DFT results

Br₂CuFV (P2/m, No. 10) was studied in DFT-PBEsol, where its average volume per atom equals 19.1 Å³/atom.

Within rigid-ion Morse (force field), O₆Si₂Sn (C2, No. 5) is found to have an average volume per atom of 14.8 Å³/atom.

ordered CsGeCl₁.₅Br₁.₅ (Cm, No. 8) was studied in DFT (LDA) (remark: doubtful: the gap is so narrow that the bands may be inverted), where its electron band mass equals 0.08 m_0.

BaMg₂P₂ (P-3m1, No. 164) was studied in HSE06@PBE, where its theoretical VBM–CBM gap equals 1.82 eV.

B₄Ir₂Mo (Immm, No. 71) (cell parameters taken from MoCo₂B₄) was studied in DFT-PBE, where its theoretical VBM–CBM gap equals 0.00 eV.

Within WC, W3GeSi5 (Imm2) (+1.6% biaxial strain in the (001) plane) (remark: doubtful) is found to have an average DOS within approximately ±0.2 eV of the Fermi level of 0.102 states/eV per atom.

Within DFT-PBE, As₂IrLaNi (P3₂21, No. 154) is found to have a lattice parameter a of 6.881 Å and a c-axis lattice parameter of 7.309 Å.

delafossite CoO₂Pd ((0001)-plane biaxial strain: +2%) was studied in PET-OMAD-S (machine-learned potential), where its average volume per atom equals 10.4 Å³/atom.